Simulation summary

Cd3Zn3S4Te2 (P3m1), Cl substituting for Te (site 2 of 2), 1 in 8 by r²SCAN => lattice constant a 4.156 Å, unit-cell edge length c 20.41 Å, average distance from the dopant site to its 4 nearest neighbors 2.721 Å, ΔV_atom/V_atom 0.220 %
Pd5AuAs (P4/mmm), Pt substituting for Pd (11-fold site), 1 in 20 by r²SCAN => lattice constant a 3.994 Å, unit-cell edge length c 7.011 Å, average distance from the dopant site to its 2 nearest neighbors 2.476 Å, ΔV_atom/V_atom 0.087 %
tetragonal TiPd2 (No. 139), vanadium incorporated on the Pd sublattice, on 1 of 18 sublattice sites by r²SCAN => lattice constant a 3.236 Å, unit-cell edge length c 8.755 Å, average distance from the dopant site to its 14 nearest neighbors 2.885 Å, ΔV_atom/V_atom 0.369 %
FeSO4F (C2/c), Ni substituting for Fe, 1 in 4 by r²SCAN (remark: not the ground state) => lattice constant a 7.243 Å, unit-cell parameter b 7.138 Å, unit-cell edge length c 7.229 Å, average distance from the dopant site to its 6 nearest neighbors 1.943 Å, ΔV_atom/V_atom -1.928 %
orthorhombic Ta3AlC (No. 63), Hf incorporated on the Ta sublattice (15-fold site), 5.56% Hf-doped by r²SCAN => lattice constant a 3.185 Å, unit-cell parameter b 10.99 Å, unit-cell edge length c 8.509 Å, average distance from the dopant site to its 2 nearest neighbors 2.236 Å, ΔV_atom/V_atom 0.722 %
tetragonal MnZnGa2 (No. 123), Mg incorporated on the Mn sublattice, on 1 of 8 sublattice sites by PBEsol => lattice constant a 3.879 Å, unit-cell edge length c 3.777 Å, average distance from the dopant site to its 12 nearest neighbors 2.774 Å, ΔV_atom/V_atom 2.377 %
triclinic TaTe4I (No. 2) by HSE06+D3 => lattice constant a 6.666 Å, unit-cell parameter b 7.938 Å, unit-cell edge length c 8.633 Å, density ρ 6.952 g cm⁻³, mean nearest-neighbour distance 2.865 Å, average layer-to-layer distance 6.888 Å
Zn4SnGeO8 (C2/m) by HSE06 => lattice constant a 10.49 Å, unit-cell parameter b 5.942 Å, unit-cell edge length c 6.063 Å
ScHfRuCo (P4mm) by PBEsol => lattice constant a 3.162 Å, unit-cell edge length c 6.240 Å, density ρ 10.21 g cm⁻³, mean nearest-neighbour distance 2.709 Å, minimum interatomic distance 2.684 Å
β-SO3 (P21/c), Pt substituting for S, 12.5% Pt by HSE06+D3 => lattice constant a 6.478 Å, unit-cell parameter b 4.154 Å, unit-cell edge length c 8.973 Å, average distance from the dopant site to its 2 nearest neighbors 1.735 Å, ΔV_atom/V_atom 5.369 %
orthorhombic Y2Pd3AgAl4 (No. 21), Au incorporated on the Pd sublattice (4-fold site), on 1 of 9 sublattice sites by r²SCAN => lattice constant a 5.933 Å, unit-cell parameter b 5.971 Å, unit-cell edge length c 10.62 Å, average distance from the dopant site to its 4 nearest neighbors 2.614 Å, ΔV_atom/V_atom 0.533 %
In3S4 (I41/amd), Mg substituting for In (6-fold site), 1 in 12 by PBEsol => lattice constant a 7.732 Å, unit-cell edge length c 10.92 Å, average distance from the dopant site to its 6 nearest neighbors 2.608 Å, ΔV_atom/V_atom -1.526 %
rhombohedral CaAl2B2O7 (No. 155), Sn incorporated on the Al sublattice, on 1 of 8 sublattice sites by r²SCAN => lattice constant a 4.802 Å, unit-cell edge length c 23.82 Å, average distance from the dopant site to its 4 nearest neighbors 2.055 Å, ΔV_atom/V_atom 0.875 %
CdZnSeTe (Pm), P substituting for Te (next to 1 Cd and 3 Zn), 1 in 8 by r²SCAN => lattice constant a 7.027 Å, unit-cell parameter b 4.219 Å, unit-cell edge length c 7.524 Å, average distance from the dopant site to its 4 nearest neighbors 2.371 Å, ΔV_atom/V_atom -2.478 %
Sc3Te4 (Cmmm) by r²SCAN => lattice constant a 8.368 Å, unit-cell parameter b 11.56 Å, unit-cell edge length c 4.132 Å
BSe (boron monoselenide), Ga incorporated on the B sublattice in a sheet, on 1 of 32 sublattice sites by r²SCAN => lattice constant a 3.278 Å, thickness t measured between outermost atomic centres 3.779 Å, average distance from the dopant site to its nearest neighbor 1.993 Å, per-atom area change ΔA/A_0 1.023 %
Cu3Au-type ScIr3 by r²SCAN => lattice constant a 3.918 Å
trigonal Nb2C (niobium hemicarbide) (No. 164), Bi incorporated on the Nb sublattice, on 1 of 18 sublattice sites by r²SCAN => lattice constant a 3.135 Å, unit-cell edge length c 5.064 Å, average distance from the dopant site to its 3 nearest neighbors 2.581 Å, ΔV_atom/V_atom 1.800 %
hexagonal WMoTe4 (No. 187), I incorporated on the Te sublattice (next to 3 Mo), on 1 of 16 sublattice sites by r2SCAN+rVV10 => lattice constant a 3.553 Å, average distance from the dopant site to its 3 nearest neighbors 2.788 Å, ΔV_atom/V_atom 0.206 %
monoclinic Na2InRhO4 (No. 10), Tl incorporated on the In sublattice, on 1 of 4 sublattice sites by r²SCAN => lattice constant a 5.513 Å, unit-cell parameter b 3.194 Å, unit-cell edge length c 5.621 Å, average distance from the dopant site to its 6 nearest neighbors 2.270 Å, ΔV_atom/V_atom 1.247 %
monoclinic MnCoO4 (No. 12) by r2SCAN+D3(BJ) => lattice constant a 10.14 Å, unit-cell parameter b 2.835 Å, unit-cell edge length c 4.861 Å, density ρ 4.800 g cm⁻³, mean nearest-neighbour distance 1.872 Å, angle between the a and c axes of the conventional cell 118.3 °
B2 nickel monoaluminide, Mg incorporated on the Ni sublattice, on 1 of 16 sublattice sites by r²SCAN => lattice constant a 2.886 Å, average distance from the dopant site to its 8 nearest neighbors 2.616 Å, ΔV_atom/V_atom 2.497 %
trigonal WSi2C3 (No. 156) by r²SCAN => lattice constant a 3.096 Å, unit-cell edge length c 8.096 Å
tetragonal Pt3PdNi4 (No. 99) by PBEsol => lattice constant a 2.682 Å, unit-cell edge length c 14.21 Å, density ρ 15.05 g cm⁻³, mean nearest-neighbour distance 2.551 Å, minimum interatomic distance 2.416 Å